First-principles data

Ba3Zn10In [Immm] was studied in DFT-r2SCAN, where its shortest Zn–Zn distance equals 2.66 angstrom, its closest Zn–In contact distance equals 2.92 angstrom and its closest Ba–Zn contact distance equals 3.28 angstrom.
BiTeSe4 [P2/m] was studied in r²SCAN+rVV10, where its volume-specific absorption cross-section σ_abs/V of a small sphere in H₂O (400–700 nm) equals 7.3 μm²/μm³ and its volume-specific absorption cross-section σ_abs/V of a small sphere in H₂O (700–1350 nm) equals 3.1 μm²/μm³.
Within r²SCAN+rVV10 shifted to the HSE06 gap, K3Nd2SbTe6 [C2/m] is found to have a static index of refraction (electronic only) of 2.80, a clamped-ion dielectric permittivity ε(∞) of 7.81, a 589 nm refractive index of 3.37, a long-wavelength birefringence of 0.286, an optical anisotropy Δn (589 nm) of 0.647 and a direct absorption onset at α = 1 μm⁻¹ of 2.47 eV.
potassium iron(III) pyrophosphate [P2_1/c] was studied in r²SCAN+U, where its average net Bader charge per K atom equals 0.90 e, its average net Bader charge per Fe atom equals 2.09 e, its average net Bader charge per P atom equals 3.88 e and its average net Bader charge per O atom equals -1.54 e.
C10H18Cl2N2O4Zn [C2/c] was studied in r²SCAN+rVV10, where its effective electron mass at 3° to the a direction equals 1.6 m_0, its electron m* at 3° relative to the a–b plane normal equals 1.9 m_0 and its effective electron mass in the b direction equals 2.4 m_0.
La15Mg4In [P4/mmm] was studied in DFT-r2SCAN, where its volume-specific absorption cross-section σ_abs/V of a small sphere in H₂O (400–700 nm) equals 18 μm²/μm³ and its volume-specific absorption cross-section σ_abs/V of a small sphere in H₂O (700–1350 nm) equals 3.6 μm²/μm³.
Within DFT-r2SCAN, LaAgIn3 [C2/m] is found to have a Vzz at the La nucleus of -2.36 ×10²¹ V/m², an electric field gradient asymmetry η at the lanthanum nucleus of 0.33, an absolute value of eQV_zz/h at the lanthanum nucleus of 11.8 MHz, a highest ν_NQR(La) of 2.49 MHz, a Vzz at the Ag nucleus of -1.24 ×10²¹ V/m² and an electric field gradient asymmetry η at the silver nucleus of 0.15.
Within DFT-r2SCAN, SrMgPt2Al [I-4m2] is found to have an average volume per atom of 20.5 Å³ per atom.